orthorhombic intermetallic Sr2Cu5Al5 [No. 38]; phonons alone in r²SCAN, at 300 K; r2SCAN electron mean free path at room temperature, including any spin-orbit correction 8.1 nm; r2SCAN electron-phonon resistivity at room temperature, SOC-corrected where applicable 32.97 μΩ-cm